Simulation summary

Calculations on a neutral lead vacancy (site 3 of 7) in Pb7SSe4Te2 [I4mm, No. 107] (28 atoms per supercell) with r2SCAN meta-GGA (remark: doubtful: the cell, or its vacuum, may be too small for this result) yield an average nearest-neighbor outward relaxation at the defect site of 0.051 Å.

Calculations on neutral antisite tin on the silicon sublattice (site 2 of 9) in ordered Sn0.0625Ge0.375Si0.5625 [Pm, No. 6] (32-atom supercell, referenced to the pure elements) with r2SCAN meta-GGA yield a formation energy of 0.55 eV.

With r2SCAN meta-GGA, we obtain for La4AsTe3 [R-3m, No. 166] an E_form of -1.87 eV atom⁻¹.

Calculations on HfSn2S6 [C2/m, No. 12] with DFT-LDA yield a conduction-band effective mass of 0.76 m0.

Calculations on the Hf3TaMn4 (110) surface [P4/mmm, No. 123] (4.4 Å thick) with PBEsol+DMFT yield a largest screened d-shell local moment in the paramagnetic phase of 1.642 μ_B, a largest unscreened (instantaneous) d-shell local moment of 2.488 μ_B and an effective mass enhancement of 2.496.

With DFT (PBEsol), we obtain for fluorine substituting for oxygen in LiFeC2O6 [R-3, No. 148] (1/24 substitution) (remark: not the ground state) a net μ_spin per cell of 19 μ_B and a max. atomic spin moment ms of 3.906 μ_B.

With DFT-LDA, we obtain for the AgCuO2 (001) surface [P21/c, No. 14] (7.2 Å thick) (remark: doubtful: it includes the strain energy of another functional's geometry) a surface energy σ of 1.00 J/m2.

Calculations on manganese substituting for iron in L12 FePd3 [Pm-3m, No. 221] (1/8 substitution) with PBEsol+DMFT yield a largest screened d-shell local moment in the paramagnetic phase of 4.075 μ_B and a largest unscreened (instantaneous) d-shell local moment of 4.157 μ_B.

Calculations on phosphorus substituting for nitrogen (site 1 of 3) in a sheet of copper(II) tetracyanoborate (CuB2C8N8) (1/8 substitution) with DFT (PBEsol) (remark: doubtful) yield a conduction band minimum below the vacuum level of 5.77 eV.

Calculations on a neutral W interstitial in WTi2SnS8 [C2/m] (36-atom cell) with r2SCAN+SOC yield a DOS within ~0.4 eV of EF of 0.319 states/eV per atom.

Calculations on platinum substituting for silver (site 6 of 6) in Ag2Cu [P3m1, No. 156] (1/24 substitution) with r2SCAN+D3(BJ)-ATM+SOC yield a substitution energy of -0.40 eV.

With revPBE0, we obtain for chromium substituting for copper in tetragonal spinel GeCu2O4 (1/8 substitution) (remark: doubtful: the cell isn't fully relaxed) a calculated largest Eg near the Fermi energy of 1.021 eV, a calculated E_LUMO − E_HOMO of 1.021 eV, a net μ_spin per cell of 3 μ_B and a max. atomic spin moment ms of 2.618 μ_B.

With PBEsol+D3(BJ), we obtain for a neutral F interstitial in K2Li3Br5 [C2/m] (30-atom cell, from the pure elements) (remark: doubtful: it includes the strain energy of another functional's geometry) a formation energy of -1.48 eV.

With r2SCAN meta-GGA, we obtain for the ZrPt4Pd (010) surface [Cmcm, No. 63] (5.9 Å thick) a surface energy σ of 2.34 J/m2.

Calculations on lead substituting for indium (4-fold site) in Sr2Zn4In3Ge [C222, No. 21] (1/9 substitution) with DFT (PBEsol) yield a substitution energy of 0.20 eV.

Calculations on the (001) surface of ZrNi2Ge3 [I4/mmm] (11.9 Å film) with r2SCAN meta-GGA yield a surface energy σ of 1.33 J/m2.

With DFT (PBEsol), we obtain for arsenic substituting for germanium (3-fold site) in La2Pt2Ge3 [P21/m, No. 11] (1/12 substitution) a DOS within ~0.4 eV of EF of 0.406 states/eV per atom.

With r2SCAN meta-GGA, we obtain for lithium substituting for zinc in NbPt9Zn2 [P4/mmm, No. 123] (1/4 substitution) a DOS within ~0.4 eV of EF of 0.623 states/eV per atom.

Calculations on the La4CoBi2 (100) surface [I4/mmm, No. 139] (5.0 Å thick) with HISS yield a DOS within ~0.2 eV of EF of 0.448 states/eV per atom.

Calculations on the MoIr5 (110) surface [C2/m, No. 12] (10.4 Å thick) with r2SCAN+SOC yield a calculated band gap of 0.00 eV.

With DFT (PBEsol), we obtain for Au2Cu [I4/mmm] (remark: doubtful: the cells may differ in a second way, such as a distortion that only some of them made, so their differences needn't come from the stated change) a DOS within ~0.4 eV of EF of 0.283 states/eV per atom.

Calculations on the (110) surface of Sc4PdIn3 [P4/mmm] (11.6 Å film) with GAM (remark: doubtful: it includes the strain energy of another functional's geometry) yield a surface energy σ of 1.20 J/m2.

Calculations on the Hf4Rh3Zn (100) surface [I4/mmm, No. 139] (9.2 Å thick) with r2SCAN+SOC yield a DOS within ~0.2 eV of EF of 0.587 states/eV per atom.

With PET-OMat-S (machine-learned potential), we obtain for neutral antisite germanium on the tungsten sublattice (next to 3 Ge and 7 Si) in W3GeSi5 [Fmm2, No. 42] (27-atom supercell, referenced to the pure elements) a formation energy of 4.21 eV.

Calculations on Ag substituting for Zn (site 2 of 3) in Ca2Pt3PdZn4 [C222] (1 in 12) with r2SCAN meta-GGA yield a DOS within ~0.4 eV of EF of 0.268 states/eV per atom.

With optPBE-vdW, we obtain for a nanosheet of plutonium triiodide (PuI3) [Cmcm, No. 63] (2 layers thick) a total magnetic moment per atom of 1.25 μB per atom.

With r2SCAN-L, we obtain for In2S2Te [I41md] a calculated largest Eg near the Fermi energy of 1.805 eV and a calculated E_LUMO − E_HOMO of 1.805 eV.

Calculations on the MgLa2VO6 (11-20) surface [R-3, No. 148] (8.3 Å thick) with r2SCAN meta-GGA yield a surface energy σ of 1.17 J/m2.

With DFT (PBEsol), we obtain for the perovskite YGaO3 (100) surface (11.1 Å thick) a VBM depth below vacuum of 6.28 eV.

With DFT (PBEsol), we obtain for arsenic substituting for phosphorus (next to 4 Sc, 4 Ti and 1 Zr) in ScZrTi2P2 [I4mm, No. 107] (1/10 substitution) a DOS within ~0.4 eV of EF of 0.718 states/eV per atom.

With r2SCAN+SOC, we obtain for the Ta2W (10-10) surface [P-3m1, No. 164] (7.9 Å thick) a surface energy σ of 3.30 J/m2.

Calculations on neutral lithium in an interstitial position in BaMg2As2 [I4/mmm, No. 139] (45-atom supercell, referenced to the pure elements) with r2SCAN+D3(BJ)-ATM (remark: doubtful) yield a formation energy of 1.29 eV.